| compound | symmetry | system | method | remark | result |
|---|---|---|---|---|---|
| Zr2GeN | P63/mmc | interstitial Fe atom | DFT (r2SCAN) | - | volume that one added Fe atom takes up 10.6 Å³; change of the cell's net moment with one Fe atom added 1.51 μB |
| monoclinic gallium(III) selenide | - | interstitial Fe atom | DFT (r2SCAN) | - | volume that one added Fe atom takes up 22.6 Å³; change of the cell's net moment with one Fe atom added 2.88 μB |
| MoSc3N4 | P2/c | interstitial Fe atom | DFT (r2SCAN) | - | volume that one added Fe atom takes up 17.4 Å³; change of the cell's net moment with one Fe atom added 0.01 μB |
| MAX-phase GaMo2C | - | interstitial Fe atom | DFT (r2SCAN) | - | volume that one added Fe atom takes up 8.9 Å³; change of the cell's net moment with one Fe atom added 2.15 μB |
| Co7W | P-6m2 | interstitial Fe atom | DFT (r2SCAN) | with one Co atom pushed out of its site | volume that one added Fe atom takes up 26.4 Å³ |
| Pt13B2 | P-1 | interstitial Fe atom | DFT (r2SCAN) | - | volume that one added Fe atom takes up 15.7 Å³; change of the cell's net moment with one Fe atom added 4.38 μB |
| TaSc5N6 | C2/m | interstitial Fe atom | DFT (r2SCAN) | - | volume that one added Fe atom takes up 19.2 Å³; change of the cell's net moment with one Fe atom added 0.80 μB |
| InGaO2 | R-3m | interstitial Fe | DFT (r2SCAN) | - | volume that one added Fe atom takes up 23.3 Å³; change of the cell's net moment with one Fe atom added 3.32 μB |